Computed values

Compound  Case  Theory  Remark  Number of unpaired electrons (n_α − n_β) at r = 1.3 Å
an isolated pair of neutral Kr and Xe atoms  lowest electronic state found, spin-unrestricted  scalar-relativistic MP2  unlike r2SCAN's  0.00